First-principles data

1. Sc2Sr3Te2O12 in R-3, rhombohedral: DFT-r2SCAN formation energy -2.64 eV atom⁻¹
2. In15GaO24 in R-3: the study of doping limits (r²SCAN, against HSE06's band edges) EF − EV at the p-type doping limit 1.10 eV, n-type pinning energy below the CBM -2.08 eV
3. Al4Y in Imma, orthorhombic: DFT-r2SCAN B0 81 GPa
4. AlMgAsTe in Pca21, orthorhombic, Si replacing As: r²SCAN+rVV10, against HSE06's band edges donor energy level below the bottom of the conduction band 2.41 eV, Si acceptor binding energy measured from the VBM 0.96 eV, distance of the deepest charge transition level from the closer band edge 0.96 eV
5. SnPbIrGe in P21/c, monoclinic: DFT-r2SCAN theoretical density 11.02 g cm⁻³, energy relative to competing phases 132 meV atom⁻¹, E_coh per atom 4.35 eV atom⁻¹, DOS at EF 0.38 per eV per atom
6. SbO5As in P41212, tetragonal: DFT-r2SCAN computed band-gap energy 2.55 eV
7. Y2LaGe2Te(001) surface in Pmmn, orthorhombic: DFT-r2SCAN electron work function 3.27 eV
8. Mn5Ge4O18 in P-421m: DFT-r2SCAN formation energy -1.92 eV atom⁻¹
9. ScPt4Zn3 in P4/mmm: DFT-r2SCAN total magnetic moment per atom 0.00 μ_B/atom
10. MgCuSr3P2F3 in P-3m1, trigonal: DFT-r2SCAN formation energy -2.46 eV atom⁻¹
11. BiPt4Pd4(211) surface in I4/mmm, tetragonal: DFT-r2SCAN electron work function 4.82 eV
12. Ti2HfO6 in P321, trigonal: r²SCAN+rVV10 volume per atom 10.8 Å3/atom
13. Zn2HgSi3As6(100) surface in Pna21, orthorhombic: DFT-r2SCAN surface formation energy 0.58 J/m^2
14. NaCo3O6 in C2/m: DFT-PBEsol (remark: the magnetic order is undecided) maximum local moment m_max 0.51 Bohr magnetons, magnetization 0.00 T, magnitude of the spin polarisation of the Fermi-level density of states 0.00 %, magnetic energy difference ΔE = E_other − EFM (lowest-energy other order) 0.0 meV per magnetic atom
15. CH4S6 in R3: r²SCAN+rVV10 theoretical density 1.75 g cm⁻³, energy relative to competing phases 21 meV atom⁻¹, E_coh per atom 3.32 eV atom⁻¹
16. PdY2N in Cmcm, orthorhombic: DFT (LDA) modulus of rigidity 49 GPa, Young's modulus of elasticity 128 GPa
17. Ti6Cu2O13 in C2/m, monoclinic: DFT-r2SCAN volume per atom 12.7 Å3/atom
18. Si2OCl6 in C2/c, monoclinic: DFT-HSE06 computed min. direct gap 7.25 eV
19. scheelite LuNbO4 in I41/a: DFT-r2SCAN theoretical density 7.73 g cm⁻³, E_coh per atom 7.11 eV atom⁻¹
20. NaLi5MgTe4 in R3m: DFT-HSE06 computed band-gap energy 2.01 eV
21. Sn4Pt5Zr4(110) surface in P-43m, cubic: DFT-r2SCAN surface formation energy 1.48 J/m^2
22. Al2InZr in P4/mmm, tetragonal: DFT-r2SCAN formation energy -0.36 eV atom⁻¹
23. ZrHf2InRb4SbO12 in P3m1, trigonal: DFT-r2SCAN theoretical density 6.74 g cm⁻³, energy relative to competing phases 11 meV atom⁻¹
24. Ge2S3 in Pnma, orthorhombic: r²SCAN+rVV10 volume per atom 20.7 Å3/atom